Simulation summary

1. ZrOs (B2) with the Os-richness parameter set to 0.3: PBE surface energies in the Wulff construction area fraction of {100} facets 10.3 %
2. CuZn in P4/nmm, (112) surface: learned potential, on a structure that it relaxed and DFT didn't hydrogen adsorption energy predicted by a machine-learning interatomic potential on a structure optimised by the potential rather than by DFT -0.26 eV, CH3 adsorption energy E_ads by machine-learned force field (MLFF-optimised geometry, not re-optimised with DFT) 0.95 eV, E_ads(H) − E_ads(CH3) (ML potential energies and geometry, not DFT-relaxed) -1.21 eV
3. Ga-doped Ge (30 nm, 1×10²⁰ cm⁻³) on As-doped Ge (1.5×10¹⁷ cm⁻³) annealed for 3 s at 750 °C: VASP (PBE) activated dopant concentration at the surface 9.99 10¹⁹ cm⁻³
4. Ni2Si in P-62m, no spin: r²SCAN mass per unit volume 7.51 g cm⁻³, E_coh per atom 5.18 eV atom⁻¹, Fermi-level density of states 0.30 per eV per atom; vs measured: Ni2Si (orthorhombic, Pnma): density 7.4 g/cm³ (298 K)
5. monoclinic potassium lutetium yttrium oxide K2LuYO4 in P2/m: r²SCAN net magnetization 0.00 Bohr magnetons per atom
6. orthorhombic lithium aluminum titanium oxide LiAlTiO4 in Imma: r²SCAN rigidity modulus 93 GPa, Young's modulus E 231 GPa
7. tetragonal calcium platinum antimonide Ca5Pt2Sb in I4/mcm: r²SCAN cell volume per atom 27.5 Å³ per atom
8. orthorhombic Mo2BC (molybdenum borocarbide) in Cmcm: r²SCAN formation energy per atom -0.28 eV atom⁻¹
9. MoTe2 with Nb impurities at 10^19.3 cm⁻³, grown at 800 °C under conditions corresponding to 0.3 on a scale from anion-poor (0) to anion-rich (1): our DFT code (r2SCAN) log10 of the hole concentration in cm⁻³ 19.06, supersaturation in energy terms -0.706 eV
10. trigonal rubidium copper sulfide Rb2Cu9S6 in P-3m1: r²SCAN cell volume per atom 24.9 Å³ per atom
11. ZnTe–ZnSe alloy (40% ZnSe) doped with N to 10^19.5 cm⁻³, grown at 500 °C, anion share 0 and a hydrogen partial pressure of 10^−1 bar, with a post-growth anneal at 450 °C: VASP (PBEsol with hybrid band edges) log10 of the hole concentration in cm⁻³ 18.18, log10 of the solubility limit in cm⁻³ 17.97, supersaturation in energy terms 0.235 eV
12. rhombohedral ordered NpSb0.5As0.5 in R-3m: r²SCAN formation energy per atom -1.25 eV atom⁻¹